- Al₃Ni₂ [No. 164], Ni monovacancy complexed with an interstitial W atom, in a hole beside the vacant site: DFT-r2SCAN (remark: not checked against measurements) formation energy relative to the W_Ni substitution -0.62 eV, relative formation energy of W (most stable site = 0) under extreme Ni-rich conditions, at which a native defect forms at no energy cost 1.37 eV, relative formation energy of W (most stable site = 0) under extreme Al-rich conditions, at which a native defect forms at no energy cost 0.38 eV, relative formation energy of W (most stable site = 0) at chemical potentials midway between the two limits 0.88 eV